Calculated properties

TiHI3 adsorbed on Al-terminated γ-TiAl(110) by rev-vdW-DF2 => shortest bond from adsorbate Ti to surface Ti 2.75 Å, shortest bond from adsorbate Ti to surface Al 2.79 Å, shortest bond from adsorbate H to surface Al 1.73 Å, shortest bond from adsorbate I to surface Al 2.72 Å, Ti-H bond length within the adsorbate 1.83 Å, longest Ti-I bond length within the adsorbate 2.90 Å